crystal & symmetry & system & theory & remark & result \\
\hline
(100)-oriented Rh2In2Sn surface & P4/mbm & 7.1 Å film & PBEsol & - & electronic DOS in a window of about ±0.2 eV centered on the Fermi energy 0.660 states/eV per atom \\
(100)-oriented BaSr4Ca8 surface & C2/m & 12.6 Å film & LDA & - & electronic DOS in a window of about ±0.2 eV centered on the Fermi energy 1.240 states/eV per atom \\
(110)-oriented MnCoPtGa surface & F-43m & 8.4 Å film & r2SCAN & - & electronic DOS in a window of about ±0.2 eV centered on the Fermi energy 0.379 states/eV per atom; spin polarization near the Fermi level 6.28 %; highest spin moment of any atom 3.982 μB \\
NiYb & - & (010) film, about 10 Å thick, with Ag for the outermost Ni & r2SCAN & - & electronic DOS in a window of about ±0.2 eV centered on the Fermi energy 0.468 states/eV per atom \\
(100)-oriented CaAg2GaS4 surface & I-42m & 13.6 Å film & LDA & - & electronic DOS in a window of about ±0.2 eV centered on the Fermi energy 0.391 states/eV per atom \\
Ni2AuZn & I-4m2 & (100) surface, 5.6 Å film & PBEsol & - & electronic DOS in a window of about ±0.2 eV centered on the Fermi energy 1.310 states/eV per atom \\
NbW4Mo & C2/m & - & SG4 & - & electronic DOS in a window of about ±0.2 eV centered on the Fermi energy 0.402 states/eV per atom \\
SrInAlGe2 & P3m1 & - & PBEsol+D3 & - & electronic DOS in a window of about ±0.2 eV centered on the Fermi energy 0.131 states/eV per atom \\
Ir2Ni & Immm & - & PBEsol & - & electronic DOS in a window of about ±0.2 eV centered on the Fermi energy 1.097 states/eV per atom; Fermi-surface average of v_F 3.693 10⁵ m/s \\
(10-10)-oriented Zr6Ga2Al surface & P-62m & 19.5 Å film & PBEsol & - & electronic DOS in a window of about ±0.2 eV centered on the Fermi energy 1.351 states/eV per atom \\
(10-11)-oriented Ag4In surface & R-3m & 10.3 Å film & r2SCAN & doubtful & electronic DOS in a window of about ±0.2 eV centered on the Fermi energy 0.274 states/eV per atom \\
(110)-oriented LaPtAs surface & I41md & 4.5 Å film & WC & - & electronic DOS in a window of about ±0.2 eV centered on the Fermi energy 0.625 states/eV per atom \\
(100)-oriented VPd surface & P4/nmm & 13.8 Å film & r2SCAN & doubtful: a missing or small moment may come from starting with too little spin, or none & electronic DOS in a window of about ±0.2 eV centered on the Fermi energy 1.113 states/eV per atom \\
IrCo3 & P-6m2 & - & HSE06 & - & electronic DOS in a window of about ±0.2 eV centered on the Fermi energy 0.321 states/eV per atom; spin polarization near the Fermi level -29.49 %; highest spin moment of any atom 2.261 μB \\
Ir3ZnGa2 & P4/mmm & (110) surface, 6.4 Å film & r2SCAN+SOC & - & electronic DOS in a window of about ±0.2 eV centered on the Fermi energy 0.622 states/eV per atom \\
(0001)-oriented Fe3Ni surface & R-3m & 4.0 Å film & LDA & - & electronic DOS in a window of about ±0.2 eV centered on the Fermi energy 1.079 states/eV per atom; spin polarization near the Fermi level -67.67 %; highest spin moment of any atom 3.021 μB \\